DFT results

MgHgZnTe3 (space group C2221) was studied in DFT-PBE (remark: doubtful: it includes the strain energy of another functional's geometry), where its energy relative to the Imm2 order equals 0.638 meV/atom.

Within DFT-PBE, Mn4NiGe (space group P4/mcc) is found to have an energy of formation of 0.16 eV/atom.

Within DFT-PBEsol, TaTiN2 (space group P-6) is found to have a density of 9.963 g/cm³, a mean distance to the nearest neighbour of 2.053 Å, a lattice constant a of 5.112 Å, a lattice constant c of 5.674 Å and a mean distance from the Ti site to its 6 nearest neighbours of 2.112 Å.

SiGe (space group C2/m) was studied in GLLB-SC (remark: doubtful), where its mean electron mass equals 0.30 m_e.